Simulation summary

* Ga4AlN2Sb3 [R3m]: PET-MAD-S 1.6 (machine-learned potential) (remark: without LO-TO splitting) highest optical phonon frequency at Γ 703 1/cm
* AgGeP [R3m], on the lattice of NaGeP: LDA electronic DOS in a window of about ±0.2 eV centered on the Fermi energy 0.320 states/eV per atom, average electron speed at the Fermi level 5.944 10⁵ m/s
* SrMgO2 [P3121]: PBEsol Debye temperature from elastic constants 423.2 K
* Ta6MoRh [Cmmm], on the lattice of V6MoRh: r2SCAN bulk resistivity at room temperature 5.9 μΩ-cm